Calculated properties

Within PBEsol on r2SCAN+rVV10 geometries, (0001)-oriented wurtzite Al₀.₆₇Sc₀.₃₃N between short-circuited titanium-terminated TiN(111) electrodes (8 cation planes thick, ordered alloy with zigzag chains of the rarer cation, rock-salt TiN strained to fit the film, single domain, with Mg in place of all the outermost cations at its top interface) (remark: not checked against measurements; the electrode is strained by up to 5.6%; an interface reacted; such voltages were far off in lab checks, mostly with the wrong sign) is found to have a built-in voltage (Φ_Bn,top − Φ_Bn,bottom)/q at D = 0 of 0.22 V.